Computed values

DD-RSH-CAM with spin-orbit coupling predicts that wurtzite ZnTe has a theoretical smallest vertical gap relative to the band gap Eg, both from DD-RSH-CAM of 0.00 eV.

r2SCAN meta-GGA gives CrOsAs4 (P2/m) a formation energy per atom of -0.25 eV/atom.